DFT results

We ran optB88-vdW//rev-vdW-DF2 on SiI3OCH3 adsorbed on Si-terminated NbSi2(10-12) precovered with 11.7 O per nm² (1.53 nm² cell) (remark: the same calculation in rev-vdW-DF2 missed its lab check on clean surfaces; the surface itself rearranges; the layer has a lower arrangement that the search missed; may include a further rebuilding of the surface) and found that its adsorption energy (negative if bound) is -1.02 eV.
We ran ωB97M-V//r2SCAN+rVV10 on SiH(NMe2)3 adsorbed on fluorinated bixbyite In2O3(111), with 3.4 bridging F per nm² (molecularly adsorbed at 0.56 per nm²) (remark: not checked against measurements; at best metastable, as a reacted form is lower in r2SCAN+rVV10; a bond of the surface opens) and found that its adsorption energy (negative if bound) is -1.94 eV.
When SiCl$_{4}$ on F-precovered (12.3 F/nm²) Ru/Si-terminated CsCl-type RuSi(110) (simulation cell of 0.97 nm² in the surface plane) is calculated with r2SCAN+rVV10//rev-vdW-DF2 (remark: the same calculation in rev-vdW-DF2 missed its lab check on clean surfaces; the surface itself rearranges; the layer rearranges into a lower form than its reference; an adsorbed state may be short-lived; the layer has a lower arrangement that the search missed; may include a further rebuilding of the surface), the adsorption energy (negative if bound) is -0.41 eV and the change in adsorption energy from the clean surface (positive if weaker) is 0.11 eV.
We ran r2SCAN+rVV10//rev-vdW-DF2 on CH3CH(CH3)O-precovered (3.6 nm⁻²), Al-terminated Al3Ti(110) with adsorbed AlCl3 (periodic surface cell of 1.4 square nanometres) (remark: the same calculation in rev-vdW-DF2 missed its lab check on clean surfaces; the layer rearranges into a higher form than its reference, and a lower one may exist; an adsorbed state may be short-lived) and found that its adsorption energy (negative if bound) is -2.15 eV and its change in adsorption energy from the clean surface (positive if weaker) is 0.00 eV.
When HCOOH adsorbed on Mo(321) precovered with 7.2 Cl per nm² (1.11 nm² cell) is calculated with rev-vdW-DF2 (remark: this method missed its lab check on clean surfaces; the layer rearranges into a higher form than its reference, and a lower one may exist), the adsorption energy (negative if bound) is -1.04 eV and the change in adsorption energy from the clean surface (positive if weaker) is 0.72 eV.
When MgCp2 adsorbed on bare GaAs(110) (coverage 0.74 per nm², intact) is calculated with HSE06-D3//r2SCAN+rVV10 (remark: the same calculation in r2SCAN+rVV10 missed its lab check; partly dissociated, with a bond stretched by over 18%), the adsorption energy (negative if bound) is -1.30 eV.
We ran rev-vdW-DF2//r2SCAN+rVV10 on CoCp2 adsorbed on bare InP(110) (molecularly adsorbed at 0.68 per nm²) (remark: the same calculation in r2SCAN+rVV10 missed its lab check) and found that its adsorption energy (negative if bound) is -0.96 eV.
When Al(acac)(CH3)2 adsorbed on Al/Ru-terminated RuAl(110) (acac: acetylacetonate) is calculated with optB88-vdW//rev-vdW-DF2 (remark: the same calculation in rev-vdW-DF2 missed its lab check), the adsorption energy (negative if bound) is -2.28 eV and the formation energy (against Al(s), CH4(g), H2O(g) and H2(g)) is 2.03 eV.